{"compound": "Ba3BiN", "space_group": "P63/mmc", "system": "carriers: holes", "method": "a thermal average over PBEsol's bands (fitted to HSE06's, with spin-orbit coupling)", "hole transport effective mass m*σ from HSE06 bands [m_e]": 0.280}